According to r2SCAN molecular dynamics, a primary F recoil in aluminum fluoride (AlF3) (α-AlF3 structure, bonded to 2 Al, 176-atom cell at 0 K, kicked about 3° off [10-10], 49° from pointing at a bonded neighbour, on a line that passes 0.3 Å from the F atom 5.0 Å ahead, one trajectory after a recoil of 29.7 eV) has a distance of the struck atom from its site (at 3.24 fs) of 0.56 Å, a distance of the struck atom from its site (at 4.55 fs) of 0.77 Å, a distance of the struck atom from its site (at 6.56 fs) of 1.08 Å, a distance of the struck atom from its site (at 9.47 fs) of 1.45 Å, a distance of the struck atom from its site (at 14.13 fs) of 1.82 Å and a distance of the struck atom from its site (at 20.36 fs) of 2.16 Å.

According to r2SCAN meta-GGA, an In atom (bonded to 6 O; 3.94 Å from the defect) at interstitial H (charge +1; as a hydroxyl; nearest metals In at 2.6 Å, In at 2.7 Å, In at 2.7 Å, In at 2.8 Å and In at 2.8 Å) in amorphous In-Zn-O with In:Zn = 5:1 (remark: not checked against measurements; a learned potential made the glass; without the cell's charged background, about 0.2 eV higher per unit of positive charge; with the core hole its sign may differ) has an initial-state In 1s binding-energy shift (relative to its element's mean in the defect-free film) of 0.08 eV and an initial-state In 1s binding-energy shift (relative to the same atom without the defect) of -0.01 eV.

According to r2SCAN meta-GGA, Sn_Si–H_i in quartz (silica) (P3221) (net spin 1 μB at charge 0 and 0 μB at charge -1) (remark: it has rearranged away from the named sites; this method missed its lab check) has a transition level above valence band (0/-1) of 3.58 eV and a transition level below conduction band (0/-1) of 3.03 eV.

At the r2SCAN molecular dynamics level, a recoiling As atom in InGaAs2 (CuAu-ordered zinc blende structure, bonded to 2 Ga and 2 In, 144-atom cell at 0 K, kicked along [1 -0.15 -0.7], 42° from pointing at a bonded neighbour, on a line that passes 1.1 Å from the As atom 4.2 Å ahead, one trajectory after a recoil of 15.7 eV) shows a potential energy over the perfect crystal's (at 6.56 fs) of 0.80 eV, a potential energy over the perfect crystal's (at 8.38 fs) of 1.28 eV, a potential energy over the perfect crystal's (at 12.11 fs) of 2.47 eV, a potential energy over the perfect crystal's (at 18.08 fs) of 4.25 eV, a potential energy over the perfect crystal's (at 26.76 fs) of 4.50 eV and a potential energy over the perfect crystal's (at 40.39 fs) of 5.02 eV.

According to HSE06 hybrid DFT, W on Al's site in InAlP2 (P-4m2) has a zero phonon line (hole capture at charge 0) of 1.28 eV, a relaxation energy (hole capture at charge 0) of 0.11 eV, an emission peak if radiative (hole capture at charge 0) of 1.17 eV and an emission width at 300 K (hole capture at charge 0) of 0.18 eV.

According to r2SCAN on r2SCAN+rVV10 geometries, a surface Mg atom (bonded to 5 O, and to F of the adsorbate; 0.1 Å above the adsorbate-free surface's top heavy atom; one of 2 alike) beside intact adsorbed ClF3 on clean MgO(100) (coverage 0.71 per nm²) (remark: at best metastable, as a reacted form is lower) has a Bader charge of Mg (ground state) of 1.68 e and a Bader charge of Mg (with the core hole, counting its charge) of 2.30 e.

According to HSE06 ΔSCF, a Ga atom (bonded to 3 N at 1.93 to 1.94 Å; 1.9 Å from the defect's centre; 3.4 Å into the GaN from the interface at the Ga face (0001) of GaN) at an N vacancy (charge +1; 3.9 Å into the GaN from the interface at the Ga face (0001) of GaN) in a stack of polar-oriented GaN with SiO2 overlayers (remark: atoms' shifts narrowly missed their lab check; one small model of the interface) has a core-level Ga 2p binding-energy shift (relative to the mean line inside the GaN without the defect) of 0.49 eV.

According to RPBE//rev-vdW-DF2, the reaction AlCpCl2* → AlCpCl* + Cl* on Al-terminated NiAl(100) (remark: an adsorbate's ring lies on the surface, and has nearly left its metal) has an activation barrier from the adsorbed reactant of 0.34 eV.

According to PBEsol on HSE06 geometries, Mg_Si–P_C in 4H-silicon carbide (P63mc) (4H polytype, charge +2, spin 3/2, on the quasi-cubic site of C and the quasi-cubic site of Si, about C3v symmetry) has a net spin on all the C atoms of 2.42 electrons, a net spin on all the Mg atoms of 0.11 electrons, a net spin on all the P atoms of 0.20 electrons and a net spin on all the Si atoms of 0.27 electrons.

According to GGA-PBEsol, the band of the bend of OH bonded to two Hf (the 3rd highest in wavenumber of 3 such; 4 modes per cell) on (001) facet of monoclinic HfO2 hydroxylated to 7.6 bridging OH sites per nm² (1.1 nm² cell) (remark: such values missed their lab check in r2SCAN+rVV10; less sure, as it couples to atoms that were held) has a harmonic wavenumber (intensity-weighted mean) of 642 cm-1.

According to r2SCAN+rVV10, polar orthorhombic (Pca21) HfO2 with Nd on 6.25% of the cation sites and compensating vacancies on 1.56% of the O sites ((111) film at -2% biaxial strain, one quasi-random Hf30Nd2O63 cell, uniform polarization reversal with the polar and spacer layers swapping roles) (remark: 4f levels left out) has a volume per cation site (at the transition state) of 33.26 Å³ and a calculated band gap (at the transition state) of 4.07 eV.

At the r2SCAN+rVV10//rev-vdW-DF2 level, solid Sr(C2H12B2N)2(dme) (C2H12B2N has SMILES [BH3-][N+]([BH3-])(C)C) (molecular crystal, space group P-1, 4 formula units per primitive cell, hypothetical packing copied from the Ca analogue) (remark: the same calculation in rev-vdW-DF2 missed its lab check on differences between like compounds) shows a static sublimation energy (no vibrations) of 124.9 kJ/mol and a sublimation enthalpy at 298 K (estimated as the static energy minus 2RT) of 120.0 kJ/mol.